| Formula | Space group | Method | Shear modulus (Hill average) [GPa] | Young's modulus (Hill average) [GPa] | Poisson's ratio (Hill average) | Longitudinal speed of sound in a polycrystal [km/s] | Transverse speed of sound in a polycrystal [km/s] | Elastic Debye temperature [K] |
|---|---|---|---|---|---|---|---|---|
| Au1 B1 Ti1 | Cmcm | PET-OMAD-S (machine-learned potential) | 106.0 | 268.2 | 0.265 | 5.372 | 3.037 | 435.5 |